Crystal & Case & Method & Remark & log10 k$_r$ (reverse reaction, k$_r$ in s⁻¹) at 250 °C & k$_B$ T² d ln k$_{des}$/dT for the gaseous product at 250 °C [eV] & log10 of the desorption rate constant of the gaseous product in s⁻¹ at 250 °C \\
\hline
a-Al$_2$O$_3$ (F coverage: 7.2 nm⁻²) & reaction F* + HfCl4 → Cl* + HfFCl3 at a full inhibitor layer of aniline (bound by aniline → aniline*; 0.9 per nm²), 1.11 nm² periodic slab, gas held at 10 Pa & transition-state theory on optB88-vdW//r²SCAN+rVV10 & not checked against measurements; in the adsorbed product the ligand only bridges to the surface; one patch of a glass that a learned potential made; the slab has a lower form; with estimated vibrations & 10.3 & 1.18 & 6.3 \\